Calculated properties

MACE-MPA-0 (machine-learned potential) run on KYRuH6 (space group F-43m), neutral Y-on-Ru antisite, 72-atom cell, from the pure elements finished: formation enthalpy = 2.33 eV
AM05 run on YGa₃ (space group No. 221), Yᵢ (q = 0), Y-rich limit, 32-atom supercell (remark: doubtful: it includes the strain energy of another functional's geometry) finished: formation enthalpy = -0.31 eV
MACE-MPA-0 (machine-learned potential) run on In₂Ga₄BP₇ (space group No. 8), V_P (q = 0) (site 5 of 7), 28-atom cell, μi = μi(pure element) finished: formation enthalpy = 0.85 eV
DFT-HSE06 run on LiMoOsAl (space group No. 216), Mo_Os (q = 0), 32-atom cell, μi = μi(pure element) (remark: doubtful: it includes the strain energy of another functional's geometry) finished: formation enthalpy = 2.18 eV
DFT-r2SCAN run on WMo2Ru5 (space group Fmm2), neutral Ru-on-W antisite, 32-atom cell, from the pure elements finished: formation enthalpy = 0.27 eV
DFT-HSE06 run on Rh₂PtCuAl₈ (space group No. 21), Cu_Pt (q = 0), 48-atom cell, μi = μi(pure element) (remark: doubtful: it includes the strain energy of another functional's geometry) finished: formation enthalpy = 1.89 eV
DFT-HSE06 run on MgLaCu₂Si₂ (space group No. 12), Mg_Si (q = 0), 24-atom cell, μi = μi(pure element) (remark: doubtful: it includes the strain energy of another functional's geometry) finished: formation enthalpy = 1.29 eV
DFT-r2SCAN run on Fe₃IrSi₄ (space group No. 146), Fe_Ir (q = 0), 32-atom cell, μi = μi(pure element) (remark: doubtful: it includes the strain energy of another functional's geometry) finished: formation enthalpy = 0.59 eV
DFT-r2SCAN run on TlSbO₃ (space group No. 148), V_O (q = 0), 30-atom cell, μi = μi(pure element) finished: formation enthalpy = 3.83 eV
DFT (LDA) run on Se2S (space group P1), neutral Se-on-S antisite (site 1 of 2), 36-atom cell, S-rich (remark: doubtful: it includes the strain energy of another functional's geometry) finished: formation enthalpy = 0.01 eV
r2SCAN+D3(BJ) run on ZrSSe (space group No. 10), S_Se (q = 0), 24-atom cell, μi = μi(pure element) finished: formation enthalpy = -0.46 eV
PET-OMat-S (machine-learned potential) run on InB₄P₅ (space group No. 8), V_P (q = 0) (next to 3 B), 30-atom cell, μi = μi(pure element) finished: formation enthalpy = 1.75 eV
r2SCAN+D3(BJ)-ATM+SOC run on Ag₂Cu (space group No. 123), Nᵢ (q = 0), Ag-rich limit, 24-atom supercell (remark: doubtful: it includes the strain energy of another functional's geometry) finished: formation enthalpy = 1.67 eV
SevenNet-0+D3(BJ) (machine-learned potential) run on K2PbSSe (space group P-1), neutral Se vacancy, 30-atom cell, from the pure elements (remark: doubtful: it relaxed to a cell whose proportions differ from the given one's by over 8%) finished: formation enthalpy = 1.43 eV
DFT-HSE06 run on La₆PtSe₅ (space group No. 12), Oᵢ (q = 0), 36-atom cell, μi = μi(pure element) (remark: doubtful: it includes the strain energy of another functional's geometry) finished: formation enthalpy = -4.07 eV
DFT-r2SCAN run on La8Ge5Sb (space group I-4), neutral Ge vacancy (site 2 of 2), 28-atom cell, from the pure elements finished: formation enthalpy = 3.08 eV
r2SCAN+D3(BJ) run on ZrPt₃S₂Se₆ (space group No. 156), Liᵢ (q = 0), 36-atom cell, μi = μi(pure element) finished: formation enthalpy = -1.69 eV
rVV10 run on Mn₂SnS₆ (space group No. 12), V_S (q = 0) (next to 3 Mn), 27-atom cell, μi = μi(pure element) finished: formation enthalpy = 1.56 eV
PET-OMat-S (machine-learned potential) run on CaLa2Zn (space group P4/mmm), neutral Ca vacancy, 32-atom cell, from the pure elements finished: formation enthalpy = 1.00 eV
TM run on ScRhZn₄ (space group No. 216), Rh_Zn (q = 0), 24-atom cell, μi = μi(pure element) (remark: doubtful: it includes the strain energy of another functional's geometry) finished: formation enthalpy = 0.66 eV
DFT (LDA) run on Ca3LaNi8 (space group R3m), neutral Ca vacancy (next to 1 Ca, 3 La and 12 Ni), 36-atom cell, from the pure elements (remark: doubtful: it includes the strain energy of another functional's geometry) finished: formation enthalpy = 0.87 eV
r2SCAN+D3(BJ) run on HfSn₃S₆Se₂ (space group No. 156), Se_S (q = 0) (site 5 of 6), 36-atom cell, μi = μi(pure element) finished: formation enthalpy = 0.47 eV
DFT-PBEsol run on Sn₃GeSi₂ (space group No. 119), V_Sn (q = 0) (next to 4 Si), 30-atom cell, μi = μi(pure element) (remark: doubtful) finished: formation enthalpy = 1.97 eV
DFT-r2SCAN run on W₃Mo₅N₄ (space group No. 25), V_N (q = 0) (site 2 of 4), 24-atom cell, μi = μi(pure element) finished: formation enthalpy = 0.72 eV